DFT results

tetragonal FeCuI4 (I-4) was studied in HSE06, where its calculated least direct gap equals 1.87 eV and its calculated band gap with spin-orbit coupling equals 1.59 eV.
Within HSE06, C16H16N2 (P21/c) is found to have a calculated least direct gap of 3.16 eV and a calculated band gap with spin-orbit coupling of 3.16 eV.
Within HSE06, rhombohedral Co3MgBiO8 (R-3m) is found to have a calculated least direct gap of 1.58 eV, a calculated band gap with spin-orbit coupling of 1.07 eV and a calculated least direct gap with spin-orbit coupling of 1.59 eV.
monoclinic SrCoO3 (strontium cobaltate) (C2/c) was studied in HSE06, where its calculated least direct gap equals 2.92 eV.
triclinic Fe2CaRbBr8 (P-1) was studied in HSE06, where its calculated least direct gap equals 1.49 eV.
orthorhombic InRbGeTe3 (Cmcm) was studied in r²SCAN+rVV10, where its calculated least direct gap equals 1.13 eV and its calculated band gap with spin-orbit coupling equals 0.65 eV.
Within HSE06, Hg3(PO4)Cl (P213) is found to have a calculated least direct gap of 3.70 eV, a calculated band gap with spin-orbit coupling of 3.57 eV and a calculated least direct gap with spin-orbit coupling of 3.68 eV.
Within HSE06, triclinic C20H16MnN6O10 (P-1) is found to have a calculated least direct gap of 3.45 eV.
monoclinic NpCs2Br8 (C2/m) was studied in r²SCAN+rVV10, where its calculated least direct gap equals 1.61 eV and its calculated band gap with spin-orbit coupling equals 1.53 eV.
monoclinic Ti2YNa3Te6 (C2/m) was studied in HSE06, where its calculated least direct gap equals 0.99 eV.
Rb3Sc2CrS6 (C2/m) was studied in HSE06, where its calculated least direct gap equals 2.81 eV.
MnP3O9 (P212121) was studied in HSE06, where its calculated least direct gap equals 3.64 eV.
orthorhombic Sc2NaF7 (Cmmm) was studied in HSE06, where its calculated least direct gap equals 8.45 eV and its calculated band gap with spin-orbit coupling equals 8.38 eV.
Within HSE06, monoclinic In3Tl2RbCl6 (C2/m) is found to have a calculated least direct gap of 2.93 eV, a calculated band gap with spin-orbit coupling of 2.82 eV and a calculated least direct gap with spin-orbit coupling of 2.82 eV.
orthorhombic TaCuLi2S4 (Pmn2_1) was studied in HSE06, where its calculated least direct gap equals 2.75 eV, its calculated band gap with spin-orbit coupling equals 2.73 eV and its calculated least direct gap with spin-orbit coupling equals 2.73 eV.
Within HSE06, CuC10N4H4S4Cl2 (P-1) is found to have a calculated least direct gap of 1.45 eV.
Within HSE06, tetragonal RuLiK2F6 (I4/mmm) is found to have a calculated least direct gap of 2.65 eV.
Mg4CdTe5 (P3m1) was studied in HSE06, where its calculated least direct gap equals 2.49 eV, its calculated band gap with spin-orbit coupling equals 2.20 eV and its calculated least direct gap with spin-orbit coupling equals 2.20 eV.
Rb2UNpN4 (P2/m) was studied in HSE06, where its calculated least direct gap equals 1.23 eV.
orthorhombic ScPdCuO4 (Imma) was studied in HSE06, where its calculated least direct gap equals 1.09 eV, its calculated band gap with spin-orbit coupling equals 0.79 eV and its calculated least direct gap with spin-orbit coupling equals 1.08 eV.
Within HSE06, Sr2Bi2Te5 (P-3m1) is found to have a calculated least direct gap of 1.08 eV, a calculated band gap with spin-orbit coupling of 0.10 eV and a calculated least direct gap with spin-orbit coupling of 0.10 eV.
Within r²SCAN+rVV10, ErYNCl3 (C2/m) (remark: 4f levels left out) is found to have a calculated least direct gap of 3.04 eV.
monoclinic MoO2(NO3)2 (dioxomolybdenum(VI) nitrate) (P2_1/c) was studied in HSE06, where its calculated least direct gap equals 4.32 eV and its calculated band gap with spin-orbit coupling equals 4.31 eV.
Within HSE06, monoclinic Ac2LaK3S6 (C2/m) is found to have a calculated least direct gap of 3.77 eV, a calculated band gap with spin-orbit coupling of 3.59 eV and a calculated least direct gap with spin-orbit coupling of 3.72 eV.
Within HSE06, monoclinic CdSb2S3Br2 (C2/m) is found to have a calculated least direct gap of 2.20 eV, a calculated band gap with spin-orbit coupling of 2.10 eV and a calculated least direct gap with spin-orbit coupling of 2.15 eV.
orthorhombic NpBr2Cl3 (Imm2) was studied in HSE06, where its calculated least direct gap equals 2.05 eV.
Within HSE06, triclinic C6H12BO4N2Br (P1) is found to have a calculated least direct gap of 5.45 eV, a calculated band gap with spin-orbit coupling of 5.30 eV and a calculated least direct gap with spin-orbit coupling of 5.34 eV.
Within HSE06, trigonal RuInBa2O6 (P-3m1) is found to have a calculated least direct gap of 2.66 eV.
monoclinic C14H26N2O8 (C2) was studied in HSE06, where its calculated least direct gap equals 4.61 eV and its calculated band gap with spin-orbit coupling equals 4.55 eV.
Sc(O2)(PO4) (P21/c) was studied in HSE06, where its calculated least direct gap equals 4.52 eV.
Within HSE06, CsLiPbCl6 (P312) is found to have a calculated least direct gap of 2.98 eV, a calculated band gap with spin-orbit coupling of 2.96 eV and a calculated least direct gap with spin-orbit coupling of 2.96 eV.
Cu3O2(AsO4) (Cmc21) was studied in HSE06, where its calculated least direct gap equals 2.73 eV.